| Formula | Symmetry | Theory | Result |
|---|---|---|---|
| V<sub>7</sub>MnFe<sub>16</sub>Ga<sub>4</sub>Al<sub>4</sub> | I4/mmm | r²SCAN | V/N 11 Å³/atom |
| Y<sub>2</sub>Ir<sub>3</sub>Ge<sub>5</sub> (yttrium iridium germanide) | P4mm | r²SCAN | bulk modulus B 141 GPa |